First-principles data

At the DFT (PBEsol) level, Nb5TaP6 (R3, no. 146) shows a formation energy of -0.18 eV per atom. At the TM level, ZrSn3S3Se5 (Cm, no. 8) (remark: doubtful: it includes the strain energy of another functional's geometry) shows a formation energy of -0.71 eV per atom. At the DFT (PBEsol) level, Ni3TaSi5 (Imm2, no. 44) shows a formation energy of -0.39 eV per atom. According to r2SCAN+SOC, Rb2I3BrF2 (Amm2) (Amm2 order with 0% unlike pairs) (remark: doubtful: it includes the strain energy of another functional's geometry) has a formation energy of -1.53 eV per atom. At the r2SCAN+rVV10 level, KNi2S2 (I4/mmm) shows a formation energy of -0.76 eV per atom. According to HSE06 hybrid DFT, ordered BeGe0.5Si0.5As2 (I-4, no. 82) (remark: doubtful: it includes the strain energy of another functional's geometry) has a formation energy of -0.29 eV per atom. At the MACE-MPA-0 (machine-learned potential) level, ordered Cd0.375Hg0.625S0.5Se0.5 (P3m1, no. 156) shows a formation energy of -0.34 eV per atom. According to PET-OMat-S (machine-learned potential), AlCr2HfC2 (P6_3/mmc, no. 194) has a formation energy of -0.37 eV per atom.